BH2Br(ads) on Mo(110) by rev-vdW-DF2 (remark: some starts fell apart, so it may be short-lived) -> nearest-neighbour B_ads–Mo_surf distance 2.28 angstrom, nearest-neighbour H_ads–Mo_surf distance 1.97 angstrom, nearest-neighbour Br_ads–Mo_surf distance 2.66 angstrom, max. B-H bond length (adsorbate) 1.28 angstrom, B-Br bond length of the adsorbed species 2.08 angstrom